{"compound": "ordered Al₀.₅Ga₁.₅O₃", "space_group": "R3", "system": "+3% biaxial strain in the (0001) plane, other dimensions held", "method": "r2SCAN", "mean nearest-neighbour distance [angstrom]": 1.949, "minimum first-shell distance around Al [angstrom]": 1.921, "largest Al–ligand distance in the first coordination shell [angstrom]": 2.003}
{"compound": "ordered InTe₀.₅Se₀.₅", "space_group": "Fmmm", "system": "-0.75% biaxial strain in the (010) plane", "method": "vdW-DF-cx", "volume [Å3/atom]": 29.8}
{"compound": "Co₃FePd", "space_group": "Imm2", "method": "EAM (force field)", "remark": "without LO-TO splitting", "maximum zone-center phonon frequency (no LO-TO splitting) [cm-1]": 279}
{"compound": "Fe₃NiPt₂", "space_group": "C2/m", "system": "at 9 GPa", "method": "r2SCAN", "magnetization M [μB per atom]": 1.72}
{"compound": "In₃Ni₄Ti", "space_group": "I4/mmm", "system": "on the lattice of TiRh4In3", "method": "r2SCAN", "mean nearest-neighbour distance [angstrom]": 2.704, "Ni-site bond length averaged over the 12 nearest neighbours [angstrom]": 2.860}
{"compound": "ordered Hf₀.₅Ti₀.₅RuN", "space_group": "Pm", "method": "WC", "remark": "doubtful: it includes the strain energy of another functional's geometry", "formation energy from the elements [eV atom⁻¹]": -0.65}
{"compound": "C₄H₁₂Si", "space_group": "Pnma", "system": "at 8 GPa", "method": "non-SCC DFTB+LJ (tight binding)", "remark": "doubtful", "directionally averaged hole effective mass (harmonic mean) [mₑ]": 5.869}
{"compound": "GeSb₄Se₇", "space_group": "P3̄m1", "system": "+1.5% uniaxial strain along [1-100]", "method": "PBE0-1/3", "remark": "doubtful", "theoretical minimum vertical band gap [eV]": 1.188}
{"compound": "CuIn₂Ni₂", "space_group": "P3̄m1", "system": "+1.5% biaxial strain in the (0001) plane", "method": "r2SCAN", "unit-cell edge length a [angstrom]": 4.212, "unit-cell edge length c [angstrom]": 5.247, "crystal density [g/cm^3]": 8.459, "mean nearest-neighbour distance [angstrom]": 2.527, "minimum first-shell distance around Cu [angstrom]": 2.545, "largest Cu–ligand distance in the first coordination shell [angstrom]": 2.545}
{"compound": "CGa4Cl6O", "space_group": "R3m", "system": "at 1 GPa", "method": "r2SCAN+D4", "theoretical energy band gap [eV]": 2.91}
{"compound": "ordered In₀.₅Ga₀.₅Sb₀.₇₅As₀.₂₅", "space_group": "Pm", "method": "r2SCAN", "formation energy from the elements [eV atom⁻¹]": -0.26}
{"compound": "ordered Ti₅Ta₀.₅Nb₀.₅", "space_group": "C2/m", "system": "+1.2% biaxial strain in the (001) plane", "method": "r2SCAN+rVV10", "near-Fermi-level density of states (DOS, window half-width ≈ 0.4 eV) [states/eV per atom]": 1.455, "strain energy E_s [meV atom⁻¹]": 0.818, "mean in-plane normal stress in the tension-positive convention [GPa]": 0.553}
{"compound": "Br₅Cs₂OTa", "space_group": "I4mm", "method": "LDA", "formation energy from the elements [eV atom⁻¹]": -2.08}
{"compound": "CoRu2Ni3Si6", "space_group": "P4mm", "method": "r2SCAN", "near-Fermi-level density of states (DOS, window half-width ≈ 0.4 eV) [states/eV per atom]": 0.412}
{"compound": "AuLa", "space_group": "P6₃/mmc", "system": "on the lattice of LaPt", "method": "BEEF-vdW", "theoretical energy band gap [eV]": 0.00}
{"compound": "LiO₄ScZn₂", "space_group": "Aem2", "method": "rigid-ion Morse (force field)", "remark": "doubtful: it relaxed to a cell whose proportions differ from the given one's by over 8%", "bulk elastic modulus [GPa]": 94}